With r2SCAN, we obtain for the (11-20) face of rhombohedral magnesium mercury zinc telluride MgHg3ZnTe5 (R3m) (thickness t = 6.8 Å) an ionization potential of 5.3 eV. With HSE06, we obtain for a (11-20) slab of FrZnBi intermetallic (≈9 Å thick, Bi → Sb substitution at the outermost Bi sites) an ionization potential of 3.8 eV.